First-principles data

## Mn3FeCo2Ni6 [Pmm2], +2% biaxial strain in the (001) plane, other dimensions held
HISS results
density of states within about 0.4 eV of the Fermi level: 0.408 states/eV per atom
spin polarisation near the Fermi level: -56.01 %
largest spin moment on one atom: 3.955 μB

## FeIr3 [Pm-3m], +1.5% uniaxial strain along [110]
r²SCAN results
density of states within about 0.4 eV of the Fermi level: 0.911 states/eV per atom
largest spin moment on one atom: 3.116 μB